Q: What does harmonic transition-state theory on RPBE//rev-vdW-DF2 give for the reaction cyclo[CCHCHCHCH]* → CHCHCHCHC* on Si/Ti-terminated C54-TiSi2(131) (axes a < b < c)?
A: The log10 of the forward rate constant in s⁻¹ at 200 °C is -4.0, the log10 of the forward rate constant in s⁻¹ at 300 °C is -0.9, the log10 of the forward rate constant in s⁻¹ at 400 °C is 1.3 and the log10 kr (s⁻¹) for the reverse reaction at 300 °C is 4.4.

Task: estimate the harmonic transition-state theory on r²SCAN+rVV10//rev-vdW-DF2 result for the reaction N2H4* → NH2NH* + H* on Ru(0001) precovered with 1.3 dmpd per nm² (1.59 nm² cell, dmpd: 2,4-dimethylpentadienyl) (remark: the same calculation in rev-vdW-DF2 missed its lab check on clean surfaces' barriers).
Answer: log10 of the forward rate constant in s⁻¹ at 200 °C 6.6, log10 of the forward rate constant in s⁻¹ at 300 °C 7.8, log10 of the forward rate constant in s⁻¹ at 400 °C 8.6 and common logarithm of the rate constant of the back reaction in s⁻¹ per site, at 300 °C and unit coverages 0.0

Task: estimate the harmonic transition-state theory on optB88-vdW//rev-vdW-DF2 result for CH2C(O)CHC(CH)O* + O* → CH2C(O)CHC(C)O* + OH* on Rh(100) (remark: the same calculation in rev-vdW-DF2 missed its lab check on barriers).
Answer: log10 of the forward rate constant in s⁻¹ at 200 °C, per site at unit coverages 2.1, log10 of the forward rate constant in s⁻¹ at 300 °C, per site at unit coverages 3.9, log10 of the forward rate constant in s⁻¹ at 400 °C, per site at unit coverages 5.2 and common logarithm of the rate constant of the back reaction in s⁻¹ per site, at 300 °C and unit coverages 3.0

Q: What does harmonic transition-state theory on RPBE//rev-vdW-DF2 give for the reaction SiHBr3* → SiHBr2* + Br* on W(110) (remark: it probably has a faster way to split; the reactant is unbound in this method, so this means little)?
A: The log10 of the forward rate constant in s⁻¹ at 200 °C is 12.2, the log10 of the forward rate constant in s⁻¹ at 300 °C is 12.3 and the log10 of the forward rate constant in s⁻¹ at 400 °C is 12.4.

Q: What does harmonic transition-state theory on RPBE//rev-vdW-DF2 give for the reaction CH3C(CH)NH2* → CH3C(C)NH2* + H* on Pt(111)?
A: The log10 of the forward rate constant in s⁻¹ at 200 °C is 11.9, the log10 of the forward rate constant in s⁻¹ at 300 °C is 12.3, the log10 of the forward rate constant in s⁻¹ at 400 °C is 12.7 and the common logarithm of the rate constant of the back reaction in s⁻¹ per site, at 300 °C and unit coverages is 4.5.

Task: estimate the harmonic transition-state theory on rev-vdW-DF2 result for the reaction AlH3(N(CH3)3)* → AlH3* + N(CH3)3* on Al-terminated RuAl(100) precovered with 2.5 (EtCp) per nm² (1.61 nm² cell) (remark: this method missed its lab check on clean surfaces' barriers; the layer rearranges into a higher form than its reference, and a lower one may exist; the barrier may be too high, as the path starts above the reactants' lowest state; the search may have missed a lower arrangement of the layer; only an estimate, as no saddle converged; may be too fast, as any rise to the separated fragments isn't counted).
Answer: log10 of the forward rate constant in s⁻¹ at 200 °C 7.9, log10 of the forward rate constant in s⁻¹ at 300 °C 8.9 and log10 of the forward rate constant in s⁻¹ at 400 °C 9.6

Q: What does harmonic transition-state theory on rev-vdW-DF2 give for the reaction TaCp(CO)4* → TaCp(CO)3* + CO* on N-terminated ε-TaN(10-11) (remark: this method missed its lab check on barriers)?
A: The log10 of the forward rate constant in s⁻¹ at 200 °C is 8.3, the log10 of the forward rate constant in s⁻¹ at 300 °C is 9.3, the log10 of the forward rate constant in s⁻¹ at 400 °C is 10.0, the common logarithm of the rate constant of the back reaction in s⁻¹ per site, at 300 °C and unit coverages is -9.2 and the log10 of the reaction probability per gas-surface collision at 300 °C is 0.0.

Q: What does harmonic transition-state theory on optB88-vdW//rev-vdW-DF2 give for Al(CH2CHCH2)Cl* → Al(CH2CHCH2)* + Cl* on the Al-terminated Ni2Al3(10-11) surface (remark: the same calculation in rev-vdW-DF2 missed its lab check on barriers)?
A: The log10 of the forward rate constant in s⁻¹ at 200 °C is 10.2, the log10 of the forward rate constant in s⁻¹ at 300 °C is 10.7, the log10 of the forward rate constant in s⁻¹ at 400 °C is 10.9 and the common logarithm of the rate constant of the back reaction in s⁻¹ per site, at 300 °C and unit coverages is 10.2.

Task: estimate the harmonic transition-state theory on r²SCAN+rVV10//rev-vdW-DF2 result for the reaction AlH(N(CH3)2)2* → Al(N(CH3)2)2* + H* on Al-terminated NiAl(100) (remark: the same calculation in rev-vdW-DF2 missed its lab check on barriers).
Answer: log10 of the forward rate constant in s⁻¹ at 200 °C 7.8, log10 of the forward rate constant in s⁻¹ at 300 °C 8.7, log10 of the forward rate constant in s⁻¹ at 400 °C 9.4, common logarithm of the rate constant of the back reaction in s⁻¹ per site, at 300 °C and unit coverages 8.7 and log10 of the reaction probability per gas-surface collision at 300 °C 0.0

Task: estimate the harmonic transition-state theory on optB88-vdW//rev-vdW-DF2 result for the reaction of adsorbed cyclo[CCHCHCHCH] with adsorbed O to adsorbed cyclo[CCCHCHCH] and OH on Ir(100) (remark: the same calculation in rev-vdW-DF2 missed its lab check on barriers).
Answer: log10 of the forward rate constant in s⁻¹ at 200 °C, per site at unit coverages 2.3, log10 of the forward rate constant in s⁻¹ at 300 °C, per site at unit coverages 4.1, log10 of the forward rate constant in s⁻¹ at 400 °C, per site at unit coverages 5.4 and common logarithm of the rate constant of the back reaction in s⁻¹ per site, at 300 °C and unit coverages 3.5

Q: What does harmonic transition-state theory on optB88-vdW//rev-vdW-DF2 give for the reaction CH3* → CH2* + H* on Al/Cu-terminated η2-CuAl(001) (axes b < c < a) (remark: the same calculation in rev-vdW-DF2 missed its lab check on barriers)?
A: The log10 of the forward rate constant in s⁻¹ at 200 °C is -5.3, the log10 of the forward rate constant in s⁻¹ at 300 °C is -2.2, the log10 of the forward rate constant in s⁻¹ at 400 °C is -0.1 and the common logarithm of the rate constant of the back reaction in s⁻¹ per site, at 300 °C and unit coverages is 0.9.

Q: What does harmonic transition-state theory on rev-vdW-DF2 give for the surface reaction Al(C2H5)3I_ads → Al(C2H5)2I_ads + C2H5_ads at the Al/Sc-terminated (111) surface of Al3Sc (remark: this method missed its lab check on barriers; the barrier may be far too high, as the top wasn't joined to the reactant; no saddle, as the path falls straight to the products)?
A: The log10 of the forward rate constant in s⁻¹ at 200 °C is 6.4, the log10 of the forward rate constant in s⁻¹ at 300 °C is 7.3 and the log10 of the forward rate constant in s⁻¹ at 400 °C is 7.8.

Task: estimate the harmonic transition-state theory on r²SCAN+rVV10//rev-vdW-DF2 result for cleavage of SiH3CH3* into SiH2CH3* + H* on a tetragonal MoSi2(112) slab terminated by Si and pre-covered by 4.0 PF3 per nm² (1.24 nm² cell) (remark: the same calculation in rev-vdW-DF2 missed its lab check on clean surfaces' barriers; the surface itself rearranges; the layer rearranges into a lower form than its reference; the layer has a lower arrangement that the search missed; counts from the reactant's rearranged layer; the top may be too high, as its layer is in a higher form than the reactant's; the search may have missed a lower arrangement of the layer; only an estimate, as no saddle converged).
Answer: log10 of the forward rate constant in s⁻¹ at 200 °C 3.2, log10 of the forward rate constant in s⁻¹ at 300 °C 4.8 and log10 of the forward rate constant in s⁻¹ at 400 °C 5.9

Q: What does harmonic transition-state theory on rev-vdW-DF2 give for the reaction Al(MeCp)(CH3)* → Al(MeCp)* + CH3* on Al-terminated D023-ZrAl3(110) (remark: this method missed its lab check on barriers)?
A: The log10 of the forward rate constant in s⁻¹ at 200 °C is 11.3, the log10 of the forward rate constant in s⁻¹ at 300 °C is 11.5, the log10 of the forward rate constant in s⁻¹ at 400 °C is 11.6 and the common logarithm of the rate constant of the back reaction in s⁻¹ per site, at 300 °C and unit coverages is 10.3.

Task: estimate the harmonic transition-state theory on optB88-vdW//rev-vdW-DF2 result for chd* → cyclo[CH2CHCHCHCHCH]* + H* on Mo(110) with 3.6 PF3 nm⁻² preadsorbed (1.12 nm² cell, chd: 1,3-cyclohexadiene) (remark: the same calculation in rev-vdW-DF2 missed its lab check on clean surfaces' barriers; may be too fast, as any rise to the separated fragments isn't counted).
Answer: log10 of the forward rate constant in s⁻¹ at 200 °C 11.9, log10 of the forward rate constant in s⁻¹ at 300 °C 12.2 and log10 of the forward rate constant in s⁻¹ at 400 °C 12.4

Task: estimate the harmonic transition-state theory on RPBE//rev-vdW-DF2 result for the conversion of MoNBr* and H* to MoN* and HBr* on the mixed Mo–N termination of β-Mo2N(001) (remark: the path's real top is probably higher; only an estimate, as no saddle converged).
Answer: log10 of the forward rate constant in s⁻¹ at 200 °C, per site at unit coverages -15.2, log10 of the forward rate constant in s⁻¹ at 300 °C, per site at unit coverages -10.0 and log10 of the forward rate constant in s⁻¹ at 400 °C, per site at unit coverages -6.4

Q: What does harmonic transition-state theory on rev-vdW-DF2 give for bond scission in SiH4* yielding SiH3* + H* on Si-terminated Mo3Si(110) after adsorption of an additional 8.9 Si atoms nm⁻² (1.35 nm² cell) (remark: this method missed its lab check on clean surfaces' barriers)?
A: The log10 of the forward rate constant in s⁻¹ at 200 °C is 6.5, the log10 of the forward rate constant in s⁻¹ at 300 °C is 7.2, the log10 of the forward rate constant in s⁻¹ at 400 °C is 7.8, the common logarithm of the rate constant of the back reaction in s⁻¹ per site, at 300 °C and unit coverages is 1.1 and the log10 of the reaction probability per gas-surface collision at 300 °C is -4.1.

Q: What does harmonic transition-state theory on optB88-vdW//rev-vdW-DF2 give for the reaction SiH2Cl2* → SiH2Cl* + Cl* on Ni/Si-terminated NiSi(111) precovered with 1.9 (Cp) per nm² (1.54 nm² cell) (remark: the same calculation in rev-vdW-DF2 missed its lab check on clean surfaces' barriers; an adsorbed state may be short-lived; getting through the layer probably has a higher barrier; only an estimate, as no saddle converged)?
A: The log10 of the forward rate constant in s⁻¹ at 200 °C is 10.0, the log10 of the forward rate constant in s⁻¹ at 300 °C is 10.2 and the log10 of the forward rate constant in s⁻¹ at 400 °C is 10.3.

Q: What does harmonic transition-state theory on r²SCAN+rVV10//rev-vdW-DF2 give for the reaction Co(Me-amd)2* + H* → Co(Me-amd)* + HMe-amd* on Co/Si-terminated CoSi2(110) (HMe-amd: N,N'-dimethylacetamidine, Me-amd: N,N'-dimethylacetamidinate) (remark: the same calculation in rev-vdW-DF2 missed its lab check on barriers; the saddle is only one stage's, and another may be higher; DFT didn't follow the whole path)?
A: The log10 of the forward rate constant in s⁻¹ at 200 °C, per site at unit coverages is 0.0, the log10 of the forward rate constant in s⁻¹ at 300 °C, per site at unit coverages is 2.3, the log10 of the forward rate constant in s⁻¹ at 400 °C, per site at unit coverages is 4.0 and the common logarithm of the rate constant of the back reaction in s⁻¹ per site, at 300 °C and unit coverages is -16.1.

Q: What does harmonic transition-state theory on RPBE//rev-vdW-DF2 give for the reaction CH* → C* + H* on Si-terminated tetragonal WSi2(112) precovered with 4.8 Cl per nm² (1.24 nm² cell) (remark: the surface itself rearranges)?
A: The log10 of the forward rate constant in s⁻¹ at 200 °C is -5.3, the log10 of the forward rate constant in s⁻¹ at 300 °C is -2.0, the log10 of the forward rate constant in s⁻¹ at 400 °C is 0.3 and the common logarithm of the rate constant of the back reaction in s⁻¹ per site, at 300 °C and unit coverages is 8.1.

Q: What does harmonic transition-state theory on optB88-vdW//rev-vdW-DF2 give for the reaction Si2H6* → SiH3SiH2* + H* on Si-terminated NbSi2(10-12) precovered with 6.5 Br per nm² (1.53 nm² cell) (remark: the same calculation in rev-vdW-DF2 missed its lab check on clean surfaces' barriers; the surface itself rearranges; an adsorbed state may be short-lived; the saddle has no imaginary mode on a rigid slab; DFT didn't follow the whole path)?
A: The log10 of the forward rate constant in s⁻¹ at 200 °C is 2.6, the log10 of the forward rate constant in s⁻¹ at 300 °C is 3.9 and the log10 of the forward rate constant in s⁻¹ at 400 °C is 4.8.

Q: What does harmonic transition-state theory on RPBE//rev-vdW-DF2 give for dissociation of adsorbed SiH2I2 into SiH2I* and I* on the Co/Si-terminated (100) surface of CoSi at an EtCp precoverage of 1.9 nm⁻² (1.56 nm² cell) (remark: it may split as it lands; the barrier may be too low, as DFT didn't follow the whole path)?
A: The log10 of the forward rate constant in s⁻¹ at 200 °C is 4.4, the log10 of the forward rate constant in s⁻¹ at 300 °C is 5.9 and the log10 of the forward rate constant in s⁻¹ at 400 °C is 6.9.

Q: What does harmonic transition-state theory on RPBE//rev-vdW-DF2 give for the reaction CH3C(CH2)CH3* → CH3C(CH2)CH2* + H* on Hf/N-terminated HfN(100)?
A: The log10 of the forward rate constant in s⁻¹ at 200 °C is 2.6, the log10 of the forward rate constant in s⁻¹ at 300 °C is 4.3, the log10 of the forward rate constant in s⁻¹ at 400 °C is 5.6, the common logarithm of the rate constant of the back reaction in s⁻¹ per site, at 300 °C and unit coverages is -1.7 and the log10 of the reaction probability per gas-surface collision at 300 °C is -12.3.

Task: estimate the harmonic transition-state theory on r²SCAN+rVV10//rev-vdW-DF2 result for the reaction Si3H8* → SiH3SiH2SiH2* + H* on Si-terminated TaSi2(10-12) precovered with 15.7 F per nm² (1.53 nm² cell) (remark: the same calculation in rev-vdW-DF2 missed its lab check on clean surfaces' barriers; the surface itself rearranges; the layer rearranges into a lower form than its reference; an adsorbed state may be short-lived; it may split as it lands; the layer has a lower arrangement that the search missed; counts from the reactant's rearranged layer; the search may have missed a lower arrangement of the layer; may include a further rebuilding of the surface).
Answer: log10 of the forward rate constant in s⁻¹ at 200 °C 2.7, log10 of the forward rate constant in s⁻¹ at 300 °C 4.4 and log10 of the forward rate constant in s⁻¹ at 400 °C 5.6